Simulation summary

Rb2Mg3GeAs4 in C222 by r2SCAN+rVV10 => mean Bader charge on rubidium atoms 0.79 e, mean Bader charge on magnesium atoms 1.59 e, mean Bader charge on germanium atoms 0.31 e, mean Bader charge on arsenic atoms -1.67 e
rhombohedral K₄LaAc₃Te₈ in R3̄m, No. 166 by r2SCAN+rVV10 => number of electrons in occupied 3p states per K atom 6.0, centroid of the occupied K 3p PDOS (E_VBM = 0) -13.25 eV, number of electrons in occupied 5d states per La atom 1.7, number of electrons in occupied 4f states per La atom 0.2, centroid of the occupied La 4f PDOS (E_VBM = 0) -0.60 eV, number of electrons in occupied 6d states per Ac atom 1.8
monoclinic Cs₃PmEr₂S₆ in C2/m, No. 12 by r2SCAN+rVV10 => enthalpy of formation -2.2 eV/atom
orthorhombic Mg₃TiAu₄ in Pmmm, No. 47 by r2SCAN meta-GGA => largest sphere-integrated spin magnetic moment 0.81 μB
triclinic PtInF₆ in P1̄, No. 2 by r2SCAN meta-GGA => hole mass 19° off [11̄1̄] 16 m_0, hole mass 12° off [11̄1] 29 m_0
PbCrO4 in P21/c by r2SCAN with spin–orbit coupling => energy separation of the spin-split valence bands 0.00 meV, valence-band spin-splitting constant 0.00 eV Å, spin-splitting energy ΔE (CB) 0.00 meV, coefficient α of the linear-in-k spin splitting in the conduction band 0.00 eV Å
triclinic C₁₀H₈O₂ in P1̄, No. 2 by r2SCAN with spin–orbit coupling => energy separation of the spin-split valence bands 0.00 meV, valence-band spin-splitting constant 0.00 eV Å, spin-splitting energy ΔE (CB) 0.00 meV, coefficient α of the linear-in-k spin splitting in the conduction band 0.00 eV Å
monoclinic Cs₃CrS₄ in Cm, No. 8 by HSE06 hybrid DFT => computed Eg 1.2 eV